Hg3CdO4 (#221) by rMS-RPBEl (remark: doubtful: the cell and its end members may not have kept one structure) => excess enthalpy over a mechanical mixture of Fm-3m CdO and Fm-3m HgO 2.047 meV per atom
CdHgO2 (P4/mmm) by r2SCAN+SOC (remark: doubtful: it includes the strain energy of another functional's geometry) => excess enthalpy over a mechanical mixture of Fm-3m CdO and Fm-3m HgO 8.320 meV per atom